DFT results

With HSE06 hybrid DFT, we obtain for PrCm5N6 [C2/m] (remark: 4f levels left out) a calculated band gap Eg of 0.0 eV.

With r2SCAN meta-GGA, we obtain for Sc6ReO12 [R-3] an in-plane electron effective mass m*ab of 7.7 mₑ and a me* along c of 5.8 mₑ.

Calculations on Sc3Zr3MnTe2 [P-62m] with r2SCAN meta-GGA yield a Sc 3d contribution to N(EF) in states per eV per Sc atom of 0.84, a Zr 4d contribution to N(EF) in states per eV per Zr atom of 0.67, a Mn 3d contribution to N(EF) in states per eV per Mn atom of 0.25, a Te 5s contribution to N(EF) in states per eV per Te atom of 0.007 and a Te 5p contribution to N(EF) in states per eV per Te atom of 0.036.

With r2SCAN meta-GGA, we obtain for Ba2SrMg9 [R-3m] a Drude plasma energy ħΩ_p of 3.36 eV, an RMS Fermi velocity of 4.13 ×10⁵ m/s, a ρλ of 19.9 ×10⁻¹⁶ Ω m², a lowest free-carrier plasma energy of 3.10 eV, a max. plasma freq. of 3.48 eV and a ρλ product along the best axis of 19.2 ×10⁻¹⁶ Ω m².

With r2SCAN meta-GGA, we obtain for Pd2PtAu8 [C2/m] a 44 component of the elastic stiffness tensor in Voigt notation of 45.5 GPa, a 55 component of the elastic stiffness tensor in Voigt notation of 23.9 GPa, a 66 component of the elastic stiffness tensor in Voigt notation of 45.2 GPa, a 15 component of the elastic stiffness tensor in Voigt notation of -10.9 GPa, a 25 component of the elastic stiffness tensor in Voigt notation of 0.8 GPa and a 35 component of the elastic stiffness tensor in Voigt notation of 10.6 GPa.

Calculations on Au2ZnGa2 [P63/mmc] with r2SCAN meta-GGA yield a wavelength of the reflectance dip of 520 nm and a reflectance at the local minimum of the reflection spectrum of 64 %.

With r2SCAN meta-GGA, we obtain for Sr5Nb4O15 [P-3c1] a pressure coefficient of the band gap dE_g/dP of 12.1 meV/GPa, a calculated V(dE_g/dV) of -1.57 eV, a calculated direct-gap volume deformation potential aV of -1.54 eV and a bulk modulus B of 130 GPa.

With r2SCAN meta-GGA, we obtain for Y2Ni3RuSi4 [P-4m2] an Y 4d electron count per atom (filled states) of 2.2, an occupied Y 4d band centre relative to EF of -2.99 eV, a Ni 3d electron count per atom (filled states) of 8.9, an occupied Ni 3d band centre relative to EF of -2.52 eV, a Ru 4d electron count per atom (filled states) of 7.5 and an occupied Ru 4d band centre relative to EF of -2.79 eV.

Calculations on TlCrBr4 [C2/c] with HSE06 hybrid DFT yield a calculated band gap Eg of 2.2 eV.

With r²SCAN+U, we obtain for NaTl2Ni2F7 [I4/mmm] a size of the spin moment per nickel atom with spin-orbit interaction included of 1.72 Bohr magnetons.

Calculations on Rb2PaSb2S6 [C2/m] with r²SCAN+rVV10 shifted to the HSE06 gap yield a calculated blueshift of the absorption onset from the bandgap of 0.17 eV, a direct optical absorption onset E_onset at 10 μm⁻¹ of 3.80 eV, a direct optical absorption coefficient α at λ = 589 nm of 0.12 per μm and a maximum theoretical PV efficiency for a 0.5-micrometer-thick absorber (direct absorption only) of 13.3 %.

Calculations on Ni7Al12 [P-1] with r2SCAN meta-GGA yield a Drude plasma energy ħΩ_p of 3.93 eV, an RMS Fermi velocity of 5.51 ×10⁵ m/s, a ρλ of 19.6 ×10⁻¹⁶ Ω m², a lowest free-carrier plasma energy of 3.41 eV, a max. plasma freq. of 4.42 eV and a ρλ product along the best axis of 16.3 ×10⁻¹⁶ Ω m².

With r2SCAN meta-GGA, we obtain for AcAgOS [P4/nmm] an elastic shear modulus of 36.3 GPa, a modulus of elasticity of 93.7 GPa, a Poisson's ratio of 0.29, a density ρ of 7.91 g/cc, a bulk modulus B of 72.5 GPa and an AU of 0.35.

Calculations on CaCu2O4 [I41/a] with r2SCAN meta-GGA yield a ΔE(VB1–VB2) of 0.05 eV.

With r²SCAN+rVV10 shifted to the HSE06 gap, we obtain for AgAs2Br [P3m1] a calculated blueshift of the absorption onset from the bandgap of 0.46 eV, a direct optical absorption onset E_onset at 10 μm⁻¹ of 1.68 eV, a direct optical absorption coefficient α at λ = 589 nm of 20 per μm and a maximum theoretical PV efficiency for a 0.5-micrometer-thick absorber (direct absorption only) of 19.4 %.

Calculations on Ca2Mn2N3 [C2/m] with r2SCAN meta-GGA yield a Ca 3d contribution to N(EF) in states per eV per Ca atom of 0.032, a Mn 3d contribution to N(EF) in states per eV per Mn atom of 0.26 and a N 2p contribution to N(EF) in states per eV per N atom of 0.090.

With r2SCAN meta-GGA, we obtain for Sc2CrAgC [P4/mmm] a saturation magnetization of 0.35 T and a spin polarisation P(EF) of 10 %.

With r2SCAN meta-GGA, we obtain for ThRh2Si2 [I4/mmm] a lightness (L*) of 74, a CIELAB a* (+ red, − green) of 1, a CIE 1976 b* coordinate of 3 and a CIELAB chroma C* of 3.

With r2SCAN meta-GGA, we obtain for La5Cu2Ga5 [C2/m] a minimum Cu–Ga interatomic distance of 2.52 Å, a closest Ga–Ga contact distance of 2.61 Å, a minimum La–Cu interatomic distance of 3.13 Å and a minimum La–Ga interatomic distance of 3.15 Å.

With r2SCAN meta-GGA, we obtain for MoMn3Pd12 [P4/mmm] an electric field gradient (EFG) Vzz at molybdenum nuclei of 1.52 ×10²¹ V/m², an EFG asymmetry parameter η at the Mo site of 0.00, an unsigned quadrupole coupling constant (QCC) of Mo of 0.811 MHz and a highest nuclear quadrupole resonance frequency of molybdenum of 0.243 MHz.

Calculations on Rb3VO3Se [R3c] with r²SCAN+rVV10 shifted to the HSE06 gap yield an ordinary refractive index at 589 nm of 1.84 and a refractive index nc at 589 nm of 1.94.

Calculations on TlCrVCl6 [P-31c] with r²SCAN+U+rVV10 yield an average volume per atom of 27 Å^3/atom.

With r2SCAN meta-GGA, we obtain for La4RuAu3 [Pm] a density of states at the Fermi energy including spin-orbit interaction of 0.72 per eV per atom.

With r2SCAN meta-GGA, we obtain for Cu4Au3Al4 [I4/mmm] a minimum Cu–Al interatomic distance of 2.52 Å, a minimum Au–Al interatomic distance of 2.67 Å and a minimum Cu–Au interatomic distance of 2.72 Å.